Task: estimate the PBEsol result for Ta5Mo (Cmmm).
Answer: Debye characteristic temperature from elastic data 259.9 K

Q: What does PBEsol give for Cs2Mg2PSb (P4mm, #99)?
A: The Debye characteristic temperature from elastic data is 202.3 K.

Task: estimate the PBEsol result for GeO8Sc4 (C2/m, #12).
Answer: Debye characteristic temperature from elastic data 538.9 K

Q: What does r²SCAN give for IrNiW2 (P4/mmm, #123)?
A: The Debye characteristic temperature from elastic data is 389.1 K.

Q: What does PBEsol give for Cd3MgSeTe3 (R3m)?
A: The Debye characteristic temperature from elastic data is 169.6 K.

Q: What does r²SCAN give for La2P (Pnnm)?
A: The Debye characteristic temperature from elastic data is 183.2 K.

Q: What does PBEsol give for PbCdSSe (P3m1)?
A: The Debye characteristic temperature from elastic data is 175.7 K.

Task: estimate the PBEsol result for PdRhTa2 (P4/mmm, #123).
Answer: Debye characteristic temperature from elastic data 327.9 K

Q: What does PBEsol give for AsCs3S3 (R3m, #160)?
A: The Debye characteristic temperature from elastic data is 129.7 K.

Task: estimate the PBEsol result for AsGeTa (I4mm, #107).
Answer: Debye characteristic temperature from elastic data 407.5 K

Q: What does PBEsol give for In2N4ScY (C2/m, #12)?
A: The Debye characteristic temperature from elastic data is 531.4 K.

Q: What does GFN1-xTB (tight binding) give for PbSi5C2 (Amm2)?
A: The Debye characteristic temperature from elastic data is 417.6 K.

Q: What does PBEsol give for AuHfPd2 (I4/mmm, #139)?
A: The Debye characteristic temperature from elastic data is 304.7 K.

Q: What does PBEsol give for La3ScSe4O4 (C2)?
A: The Debye characteristic temperature from elastic data is 306.1 K.

Q: What does PBEsol give for Ga2MgO4 (Cmcm, #63)?
A: The Debye characteristic temperature from elastic data is 620.4 K.

Q: What does PBEsol give for IrPtSi2Zr2 (Pmn21, #31)?
A: The Debye characteristic temperature from elastic data is 430.3 K.

Task: estimate the PBEsol result for BaPbTe2 (R3m, #160).
Answer: Debye characteristic temperature from elastic data 161.0 K

Task: estimate the PBEsol result for NaLaScNbO6 (R3).
Answer: Debye characteristic temperature from elastic data 427.3 K

Task: estimate the PET-OMAD-S (machine-learned potential) result for InGa2P3 (Imm2).
Answer: Debye characteristic temperature from elastic data 345.1 K

Q: What does PET-OMAD-S (machine-learned potential) give for In3P2As (C2/m)?
A: The Debye characteristic temperature from elastic data is 247.1 K.

Q: What does PET-OMat-S (machine-learned potential) give for Au9NbV2 (P-3m1, #164)?
A: The Debye characteristic temperature from elastic data is 126.3 K.

Q: What does HSE06 give for TaIr2Cu (I4/mmm)?
A: The Debye characteristic temperature from elastic data is 339.6 K.

Q: What does PBEsol give for NSbTi2 (R3m, #160)?
A: The Debye characteristic temperature from elastic data is 446.9 K.

Q: What does PBEsol give for C2Si2TaTi3 (Pmm2, #25)?
A: The Debye characteristic temperature from elastic data is 381.4 K.

Task: estimate the SOGGA result for Ba2H5Ir (I4mm, #107).
Answer: Debye characteristic temperature from elastic data 227.1 K

Q: What does PBEsol give for Be2Ge2P3Sb (C2, #5)?
A: The Debye characteristic temperature from elastic data is 455.6 K.

Q: What does HISS+SOC give for Ag2Cl4Zn (I-42m, #121)?
A: The Debye characteristic temperature from elastic data is 109.2 K.

Task: estimate the PBEsol result for CdMg2Se4Zn (I-42m, #121).
Answer: Debye characteristic temperature from elastic data 226.6 K

Task: estimate the GAM result for CuAgZnGeS4 (I-4).
Answer: Debye characteristic temperature from elastic data 292.5 K

Q: What does GFN1-xTB (tight binding) give for ordered AlP0.75As0.25 (Pmm2, #25)?
A: The Debye characteristic temperature from elastic data is 437.8 K.

Task: estimate the HSE06 result for IrPdPt2 (P4/mmm, #123).
Answer: Debye characteristic temperature from elastic data 281.7 K

Q: What does PBEsol+D3(BJ) give for Cs2AlH5 (P4/mmm)?
A: The Debye characteristic temperature from elastic data is 289.8 K.